Simulation summary

1. tin(IV) oxide (SnO<sub>2</sub>) [I4/m, no. 87]: HSE06 computed smallest direct gap 3.793 eV; vs measured: SnO2 (P42/mnm): band gap 3.5 eV (n-type electrode)
2. Cd3Hg2SSe4 [R3m], +1% uniaxial strain along [0001]: HSE06 computed smallest direct gap 0.562 eV
3. BaBiSe<sub>2</sub>F [P4/nmm, no. 129]: AM05 computed smallest direct gap 0.682 eV
4. BeZnHg3Te5 [Pm], -2% biaxial strain in the (001) plane: GW (G₀W₀@r²SCAN) computed smallest direct gap 0.704 eV